DFT results

Q: What does WC give for CdZn$_{3}$Se$_{2}$Te$_{2}$ (Pmm2) (remark: doubtful: it includes the strain energy of another functional's geometry)?
A: The formation energy is -0.50 eV/atom.

Task: estimate the HSE06 result for Au$_{2}$AsPSe$_{8}$ (P-4) (remark: doubtful: it includes the strain energy of another functional's geometry).
Answer: formation energy 0.09 eV/atom

Q: What does rev-vdW-DF2 give for NbPtS$_{2}$TeSe (P1) (P1 ordered phase, 60% dissimilar pairs)?
A: The formation energy is -0.61 eV/atom.

Task: estimate the LDA result for Sn$_{2}$VSSe$_{5}$ (P3m1) (remark: doubtful: it includes the strain energy of another functional's geometry).
Answer: formation energy -0.41 eV/atom

Q: What does PBEsol give for MgSn$_{2}$Se$_{3}$ (C2/c)?
A: The formation energy is -0.67 eV/atom.

Task: estimate the PBEsol result for Cd$_{3}$Cu$_{2}$O$_{5}$ (Immm).
Answer: formation energy -0.80 eV/atom

Q: What does mBEEF give for W2N (P42/mnm)?
A: The formation energy is 0.16 eV/atom.
When W2N (Fm-3m) is measured, the formation enthalpy is -17 kcal/mol, or -0.246 eV/atom (298 K).

Task: estimate the PBEsol+D3(BJ) result for ordered Mg$_{0.5}$Cd$_{0.5}$Se (R-3m).
Answer: formation energy -0.86 eV/atom

Task: estimate the OFR2 result for Au$_{4}$Ag$_{4}$Cd (I4/mmm) (remark: doubtful: it includes the strain energy of another functional's geometry).
Answer: formation energy -0.09 eV/atom

Q: What does r2SCAN give for Ba4CuAgSi6 (Fmm2)?
A: The formation energy is -0.50 eV/atom.

Q: What does PET-OMAD-S (machine-learned potential) give for In$_{5}$AlN$_{4}$Sb$_{2}$ (P3m1)?
A: The formation energy is -0.12 eV/atom.

Task: estimate the optB88-vdW result for NaLi$_{2}$Rh$_{3}$Se$_{6}$ (R-3) (remark: doubtful: it includes the strain energy of another functional's geometry).
Answer: formation energy -0.73 eV/atom

Q: What does HSE06 give for Y4N2STeSe (P-1) (P-1 order with 60% unlike pairs)?
A: The formation energy is -2.00 eV/atom.

Task: estimate the RPA@r²SCAN result for Ta$_{2}$Si$_{3}$ (C2/m).
Answer: formation energy -0.26 eV/atom

Task: estimate the HSE06 result for Ag4Hg5Al (P4/mmm) (remark: doubtful: it includes the strain energy of another functional's geometry).
Answer: formation energy 0.05 eV/atom

Task: estimate the PET-OMat-S (machine-learned potential) result for CrSn$_{3}$ (I4/mmm).
Answer: formation energy 0.28 eV/atom

Q: What does HSE06+D3(BJ) give for Na$_{2}$La$_{2}$NCl$_{5}$ (I4/mmm) (remark: doubtful: it includes the strain energy of another functional's geometry)?
A: The formation energy is -1.86 eV/atom.

Task: estimate the PBEsol+D3(BJ) result for CaSiN2 (I-42d).
Answer: formation energy -1.69 eV/atom

Q: What does LDA give for Ba$_{3}$Bi$_{2}$O$_{7}$ (I4/mmm) (remark: doubtful: it includes the strain energy of another functional's geometry)?
A: The formation energy is -2.37 eV/atom.

Task: estimate the vdW-DF-cx result for Rb$_{2}$K$_{2}$Zn$_{2}$SnSi (Amm2) (remark: doubtful: it includes the strain energy of another functional's geometry).
Answer: formation energy -0.13 eV/atom

Q: What does LAK give for SrAg$_{6}$F$_{8}$ (R-3) (remark: doubtful: it includes the strain energy of another functional's geometry)?
A: The formation energy is -1.94 eV/atom.

Task: estimate the PET-OMat-S (machine-learned potential) result for InGa2BSb4 (P-4m2).
Answer: formation energy 0.12 eV/atom

Task: estimate the r2SCAN result for CsKSF$_{6}$ (P312).
Answer: formation energy -2.20 eV/atom

Q: What does r2SCAN give for Cu$_{2}$CdSnSe$_{3}$Te (Ama2)?
A: The formation energy is -0.39 eV/atom.

Q: What does PBEsol give for TaMnPd$_{6}$ (P4/mmm)?
A: The formation energy is -0.41 eV/atom.

Task: estimate the rev-vdW-DF2 result for Ti$_{3}$Ru$_{2}$Fe (P4/mmm) (remark: doubtful: it includes the strain energy of another functional's geometry).
Answer: formation energy -0.66 eV/atom

Task: estimate the PBEsol result for Ag2Sb2MnTe6 (C2/m).
Answer: formation energy -0.07 eV/atom

Task: estimate the r2SCAN result for Cs$_{2}$PdH$_{6}$ (Fm-3m).
Answer: formation energy -0.29 eV/atom

Q: What does r2SCAN give for In5GaN4Sb2 (Pmm2)?
A: The formation energy is -0.07 eV/atom.

Task: estimate the SevenNet-l3i5 (machine-learned potential) result for GeBi2Te4 (I-4m2).
Answer: formation energy -0.09 eV/atom
In the lab, GeBi2Te4 (R-3m) shows a formation enthalpy of -149.8 kJ/mol (298 K, EMF).

Task: estimate the HSE06 result for Pd2Cd (P63/mmc) (remark: doubtful: it includes the strain energy of another functional's geometry).
Answer: formation energy -0.43 eV/atom

Task: estimate the r2SCAN result for ScIn$_{3}$C$_{3}$ (P6$_{3}$/mmc).
Answer: formation energy 0.39 eV/atom